Simulation summary

- dried non-crystalline SiO2 with strained, surface-exposed Si and free OH at an areal density of 1.4 nm⁻², C atom (in C5H9O2; bonded to 2 O and C) of reacted tBuCOOH (split into C5H9O2 (on Si) and H (on O)), adsorption density 0.69 nm⁻²: PBEsol ΔSCF on r2SCAN+rVV10 geometries (remark: its lab check passed, but had no case like this; one small patch, and a learned potential made the glass; the surface is metastable, as it has a lower form; other products may be lower; less sure, as electrons probably drifted into a level that the hole pulls down) core-level C 1s binding energy (from the vacuum level of the adsorbate-free surface, calibrated to one measured line) 294.61 eV